Pb<sub>2</sub>HgS<sub>2</sub>I<sub>2</sub>(010) surface (C2/m) (11.1 Å slab) was studied in r2SCAN+SOC (remark: doubtful: it includes the strain energy of another functional's geometry), where its surface energy per unit area equals 0.22 J m⁻².

Within HSE, Y<sub>6</sub>CoSn<sub>2</sub> (P31m) (remark: doubtful: the average over energy may be far from the value at the Fermi level itself, and can even change the other way) is found to have a D(E) averaged from about 0.4 eV below to about 0.4 eV above E<sub>F</sub> of 0.862 states/eV per atom.